DFT results

Al3GaP4 (Cm, no. 8), (010) face, 9.6 Å slab / DFT (PBEsol) / E_vac − E_VBM 5.7 eV
Pb2SnS2Se (P3m1), (11-20) surface, 6.4 Å film / HSEsol / EA 3.8 eV